[r2SCAN+rVV10] pristine aluminum (111) substrate, surface Al atom (bonded to 6 Al, and to C of the adsorbate; 0.6 Å above the adsorbate-free surface's top heavy atom) beside the adsorbed product of the step AlMe2(OiPr) → AlMe(OiPr)* + Me*, coverage = 0.91/nm2 (remark: the product may have lower forms): shortest bond length Al-Al = 2.84 Å, longest bond length Al-Al = 2.91 Å, bond length Al-C (to the adsorbate) = 2.01 Å